Calculations on a freestanding (101)-oriented HfO2 thin film 8 cation layers thick, cut from the ferroelectric orthorhombic Pca2_1 phase (polar axis along c, 1×2 cell, OH⁻ added to the positive face and H⁺ to the negative face, 3 of each per 73 Å² cell) with r²SCAN+rVV10 (remark: not checked against measurements) yield a Δd_1,2/d_bulk (cation layers counted from the positive-polarization face) of -5.0 %, a Δd_2,3/d_bulk (cation layers counted from the positive-polarization face) of -3.0 %, a Δd_3,4/d_bulk (cation layers counted from the positive-polarization face) of -0.8 %, a Δd_4,5/d_bulk (cation layers counted from the positive-polarization face) of 0.1 %, a Δd_5,6/d_bulk (cation layers counted from the positive-polarization face) of -1.1 % and a Δd_6,7/d_bulk (cation layers counted from the positive-polarization face) of 2.1 %.